Computed values

Task: estimate the HSE result for Pd2MgAl in #123 (remark: doubtful: it includes the strain energy of another functional's geometry).
Answer: ΔE_mix vs. Pm-3m PdAl and Pm-3m PdMg -13.50 meV atom⁻¹